Calculated properties

When Fm-3m Au(111) on P-3m1 BaMg2Sb2(0001) is calculated with r2SCAN+rVV10, the minimum atom–atom distance between film and substrate is 2.57 Å and the interfacial dipole energy is 1.74 eV.

When Fm-3m TiN(100) on R-3m NaN3(11-20) is calculated with r2SCAN+rVV10, the minimum atom–atom distance between film and substrate is 2.47 Å and the interfacial dipole energy is 1.06 eV.

We ran r2SCAN+rVV10 on full-Heusler Co₂FeAl (111) grown on 4H-CdBr₂ (0001) [4H polytype] and found that its minimum atom–atom distance between film and substrate is 2.46 Å and its interfacial dipole energy is 0.0168 eV.

When trigonal nickel ditelluride (0001) grown on trigonal magnesium bromide (0001) is calculated with r2SCAN+rVV10, the minimum atom–atom distance between film and substrate is 4.03 Å and the interfacial dipole energy is 0.223 eV.

When cubic zirconium nitride (100) grown on cubic calcium oxide (100) is calculated with r2SCAN+rVV10, the minimum atom–atom distance between film and substrate is 2.33 Å and the interfacial dipole energy is 1.79 eV.

We ran r2SCAN+rVV10 on cubic titanium carbide (100) grown on B3 aluminum antimonide (100) and found that its minimum atom–atom distance between film and substrate is 1.95 Å and its interfacial dipole energy is -0.449 eV.

When I4/mmm TiH2(101) on Pna21 MgGeN2(100) is calculated with r2SCAN+rVV10, the minimum atom–atom distance between film and substrate is 1.98 Å and the interfacial dipole energy is 0.418 eV.

When cubic MgAu (111) grown on hexagonal boron nitride (0001) is calculated with r2SCAN+rVV10, the minimum atom–atom distance between film and substrate is 3.14 Å and the interfacial dipole energy is 0.717 eV.

We ran r2SCAN+rVV10 on cubic beryllium sulfide (110) grown on silica (101) (I-42d), coincidence cell 3 and found that its minimum atom–atom distance between film and substrate is 1.47 Å.

When trigonal strontium metaantimonate (10-11) grown on cubic carbon (110) is calculated with r2SCAN+rVV10, the minimum atom–atom distance between film and substrate is 1.37 Å.

We ran r2SCAN+rVV10 on hexagonal Ta₂GaC (0001) grown on α-GaF₃ (0001), coincidence cell 2 and found that its minimum atom–atom distance between film and substrate is 1.93 Å and its interfacial dipole energy is -2.48 eV.

We ran r2SCAN+rVV10 on cubic yttrium antimonide (100) grown on cubic germanium (100) and found that its minimum atom–atom distance between film and substrate is 2.77 Å and its interfacial dipole energy is -0.512 eV.

When face-centered cubic platinum (110) grown on tetragonal Sm₂O₂Te (103) is calculated with r2SCAN+rVV10, the minimum atom–atom distance between film and substrate is 2.10 Å and the interfacial dipole energy is 1.74 eV.

When face-centered cubic gold (110) grown on cubic calcium sulfide (100), coincidence cell 2 is calculated with r2SCAN+rVV10, the minimum atom–atom distance between film and substrate is 2.53 Å and the interfacial dipole energy is 1.79 eV.

We ran r2SCAN+rVV10 on orthorhombic AuSn₄ (110) grown on cubic sodium bromide (100), coincidence cell 2 and found that its minimum atom–atom distance between film and substrate is 3.30 Å and its interfacial dipole energy is 0.419 eV.

When Im-3m W(110) on Fd-3m Gd2Sn2O7(110) is calculated with r2SCAN+rVV10, the minimum atom–atom distance between film and substrate is 1.84 Å and the interfacial dipole energy is 2.06 eV.